{"compound": "SnSi5C4Ge2", "space_group": "Pmm2", "method": "r2SCAN meta-GGA", "N(E) within ~0.4 eV of E_F [states/eV per atom]": 0.106}
{"compound": "tetragonal TaPd", "space_group": "#129", "system": "Mo at the Pd position (Mo_Pd), on 1 of 16 sublattice sites", "method": "HSE06 hybrid DFT", "N(E) within ~0.4 eV of E_F [states/eV per atom]": 0.405}
{"compound": "YRhGe", "space_group": "Pnma", "system": "neutral Ge-on-Rh antisite, 24-atom cell", "method": "r2SCAN meta-GGA", "N(E) within ~0.4 eV of E_F [states/eV per atom]": 0.508}
{"compound": "IrRhCoAl3", "space_group": "P4mm", "system": "Ag substituting for Ir, 1 in 4", "method": "vdW-DF-cx", "N(E) within ~0.4 eV of E_F [states/eV per atom]": 0.375, "spin polarization near the Fermi level [%]": 9.23, "total magnetic moment per cell [Bohr magnetons]": 1.997, "highest spin magnetic moment among all atomic sites [Bohr magnetons]": 0.526}
{"compound": "trigonal Nb2Mo2S7Se", "space_group": "#156", "system": "neutral S vacancy (V_S) (site 7 of 7), 36-atom supercell", "method": "GFN1-xTB (tight binding)", "remark": "doubtful: it relaxed to a cell whose proportions differ from the given one's by over 8%", "N(E) within ~0.4 eV of E_F [states/eV per atom]": 0.499}
{"compound": "L10 VIr", "system": "Ta at the vanadium position (Ta_V), on 1 of 16 sublattice sites", "method": "DFT-LDA", "N(E) within ~0.4 eV of E_F [states/eV per atom]": 1.050}
{"compound": "cubic TiCoPdGa", "space_group": "#216", "system": "Ni at the Co position (Ni_Co), on 1 of 8 sublattice sites", "method": "r2SCAN+rVV10", "N(E) within ~0.4 eV of E_F [states/eV per atom]": 0.414, "spin polarization near the Fermi level [%]": 28.19, "total magnetic moment per cell [Bohr magnetons]": 12.07, "highest spin magnetic moment among all atomic sites [Bohr magnetons]": 1.631}
{"compound": "tetragonal Ca2Pd2Cu4P5", "space_group": "#139", "system": "neutral Pd vacancy (V_Pd), 26-atom supercell", "method": "rev-vdW-DF2", "N(E) within ~0.4 eV of E_F [states/eV per atom]": 0.294}
{"compound": "tetragonal NbAl", "space_group": "#129", "method": "DFT (PBEsol)", "N(E) within ~0.4 eV of E_F [states/eV per atom]": 0.710, "polycrystalline shear modulus in the Voigt-Reuss-Hill approximation [GPa]": 57.72, "Hill-averaged Young's modulus [GPa]": 151.3, "C11 [GPa]": 187.5, "C12 [GPa]": 107.8, "C13 [GPa]": 88.85}
{"compound": "orthorhombic Ca5SbP2", "space_group": "#69", "system": "Te at the P position (Te_P), on 1 of 8 sublattice sites", "method": "DFT (PBEsol)", "N(E) within ~0.4 eV of E_F [states/eV per atom]": 0.301}
{"compound": "tetragonal NpAsS", "space_group": "#129", "method": "r2SCAN meta-GGA", "N(E) within ~0.4 eV of E_F [states/eV per atom]": 0.706, "spin polarization near the Fermi level [%]": 66.30, "highest spin magnetic moment among all atomic sites [Bohr magnetons]": 3.653}
{"compound": "hexagonal Hf2Cr3Ir", "space_group": "#194", "system": "Ti at the Hf position (Ti_Hf), 25% Ti-doped", "method": "DFT (PBEsol)", "N(E) within ~0.4 eV of E_F [states/eV per atom]": 0.954}
{"compound": "trigonal Ba6Pt2Au", "space_group": "#162", "system": "Sr at the Ba position (Sr_Ba), on 1 of 18 sublattice sites", "method": "r2SCAN meta-GGA", "N(E) within ~0.4 eV of E_F [states/eV per atom]": 0.665}
{"compound": "rhombohedral Co3Pt3Ni", "space_group": "#160", "method": "r2SCAN meta-GGA", "N(E) within ~0.4 eV of E_F [states/eV per atom]": 0.969, "spin polarization near the Fermi level [%]": -63.72, "highest spin magnetic moment among all atomic sites [Bohr magnetons]": 2.130}
{"compound": "tetragonal Sr2MgIr4Ge3", "space_group": "#115", "system": "neutral interstitial H atom (H_i), 30-atom supercell", "method": "HSE06 hybrid DFT", "N(E) within ~0.4 eV of E_F [states/eV per atom]": 0.289}
{"compound": "trigonal SrLaAg2Ge2", "space_group": "#164", "system": "neutral La vacancy (V_La), 24-atom supercell", "method": "HSE06 hybrid DFT", "N(E) within ~0.4 eV of E_F [states/eV per atom]": 0.420}